Calculated properties

PET-OMat-S (machine-learned potential) predicts that neutral Zn on the Sb site (ZnSb) in Zn₃SbI₃ in Pm, #6 (relative to the pure elements, supercell of 28 atoms) has a formation energy of 1.83 eV. DFT-PBEsol gives neutral Ga on the Mg site (GaMg) (12-fold site) in Mg₃ZnGa₄ in P-1, #2 (relative to the pure elements, supercell of 32 atoms) a formation energy of 0.00 eV.